DFT results

Formula; Symmetry; Functional; Formation energy [eV per atom]
triclinic silver pyrosulfate; P1̄; r2SCAN meta-GGA; -1.08
LaRhPO; P4/nmm; r2SCAN meta-GGA; -2.27
TiCuGe; P-62m; r2SCAN meta-GGA; -0.46
tetragonal AgHgI₄Li; I4̄; r²SCAN+rVV10; -0.60
monoclinic Cs₂F₇RbSn₂; C2/m; r2SCAN meta-GGA; -2.67
triclinic F₆H₃OP; P1̄; r²SCAN+rVV10; -2.20
monoclinic Cs₃TbTe₆Tm₂; C2/m; r²SCAN+rVV10; -1.64
orthorhombic HfInTi₄; Cmmm; r2SCAN meta-GGA; -0.09
triclinic C₁₁H₁₂ClO₄P; P1̄; r²SCAN+rVV10; -0.35
cubic Cu₄MgPd; F4̄3m; r2SCAN meta-GGA; -0.17
tetragonal NPdTiZr₂; P4/mmm; r2SCAN meta-GGA; -1.05
orthorhombic Ca₂Ni₃Si₂; Pmma; r2SCAN meta-GGA; -0.56
orthorhombic Ni₆P₅Zr₃; Pmmn; r2SCAN meta-GGA; -1.01
rhombohedral Li₆NaO₆Ta; R3̄m; r2SCAN meta-GGA; -2.35
orthorhombic CaCuZn; Pmma; r2SCAN meta-GGA; -0.18
HgTlAt; P4/nmm; r²SCAN+rVV10; -0.36
rhombohedral As₂Au₄Ca; R3̄m; r2SCAN meta-GGA; -0.31
orthorhombic Pt₃Si₅Sr₂; Ibam; r2SCAN meta-GGA; -0.85
monoclinic Cl₈CrPb₂Sr; P2/m; r²SCAN+U+rVV10; -1.66
orthorhombic F₅KSi; Imm2; r2SCAN meta-GGA; -3.37
SrLaZn4; Pmmm; r2SCAN meta-GGA; -0.30
orthorhombic Al₄GaTi; Cmc2₁; r2SCAN meta-GGA; -0.18
trigonal AlCa₂Zn₆; P3̄m1; r2SCAN meta-GGA; -0.26
Cu3Pt3Se8; R-3m; r2SCAN meta-GGA; -0.33
monoclinic MgNb₂Se₄; C2/m; r2SCAN meta-GGA; -1.13
Y2AlSn2; Immm; r2SCAN meta-GGA; -0.65
tetragonal BaMg₂PtZn; I4mm; r2SCAN meta-GGA; -0.49
tetragonal AsNi₅Ti; P4/mmm; r2SCAN meta-GGA; -0.33
rhombohedral CaRh₈Y₃; R3m; r2SCAN meta-GGA; -0.70
tetragonal Au₄V; I4/m; r2SCAN meta-GGA; -0.09
hexagonal As₂ZnZr₆; P6̄2m; r2SCAN meta-GGA; -0.77
tetragonal PtRh₄Y₅; P4/mmm; r2SCAN meta-GGA; -0.95